[RPBE//r²SCAN+rVV10] clean InAs(110) slab, etch step *InBr + Br2(g) → *InBr-Br + Br (on 1 As), where Br is shared with In (Br2 splitting its Br-Br bond; once the site has reacted with 1 Br2), periodic surface cell, 1.57 nm² in area (remark: not checked against measurements; other bonds change too; the product isn't quite the equation's): E(product) − E(separated reactants) = -1.42 eV